[r²SCAN+rVV10] YCrO3(100) (Pnma) on top of LaSb5O12(10-14) (R-3m): shortest distance across = 1.98 Å
[r²SCAN+rVV10] La(0001) (P63/mmc) on top of AgAlTe2(101) (I-42d): shortest distance across = 2.99 Å, interface dipole = -0.791 eV
[r²SCAN+rVV10] Ti(10-10) (P63/mmc) on top of InBO3(10-14) (R-3c): shortest distance across = 1.98 Å, interface dipole = -0.440 eV
[r²SCAN+rVV10] PdCoO2(01-12) (R-3m) on top of OsAs2(001) (Pnnm): shortest distance across = 1.98 Å, interface dipole = 0.135 eV
[r²SCAN+rVV10] I4/mcm W5Si3(110) on Ibam Ba2ZnSb2(010): shortest distance across = 2.84 Å, interface dipole = 2.20 eV
[r²SCAN+rVV10] Pt(111) (Fm-3m) on top of Na2S(111) (Fm-3m): shortest distance across = 2.52 Å, interface dipole = 3.80 eV
[r²SCAN+rVV10] Hf(0001) (P63/mmc) on top of LaSeF(0001) (P63/mmc): shortest distance across = 2.57 Å, interface dipole = -0.00953 eV
[r²SCAN+rVV10] W(111) (Im-3m) on top of AlGaAs2(100) (P-4m2) [zincblende (110)], coincidence cell 4: shortest distance across = 2.53 Å, interface dipole = -0.173 eV
[r²SCAN+rVV10] YSi(010) (Cmcm) on top of Cu2HgSiS4(010) (Pmn21): shortest distance across = 2.36 Å, interface dipole = -2.23 eV
[r²SCAN+rVV10] PtGeSe(010) (Pca21) on top of InP(100) (F-43m): shortest distance across = 2.78 Å
[r²SCAN+rVV10] P63/mmc C(0001) on C2/c SrGa4O7(110): shortest distance across = 2.85 Å, interface dipole = -0.300 eV
[r²SCAN+rVV10] P4/mmm MnAl(101) on C2/m Al2O3(100), fit 2: shortest distance across = 2.20 Å, interface dipole = 0.960 eV
[r²SCAN+rVV10] C(111) (Fd-3m) on top of AlSb(111)A (F-43m), coincidence cell 3: shortest distance across = 2.05 Å
[r²SCAN+rVV10] Mg(0001) (P63/mmc) on top of Fe2O3(0001) (R-3c): shortest distance across = 1.96 Å, interface dipole = 0.451 eV
[r²SCAN+rVV10] Ti(0001) (P63/mmc) on top of 6H SiC(10-10): shortest distance across = 2.24 Å, interface dipole = 0.123 eV
[r²SCAN+rVV10] K(100) (Im-3m) on top of Ge(110) (Fd-3m): shortest distance across = 3.00 Å, interface dipole = -2.49 eV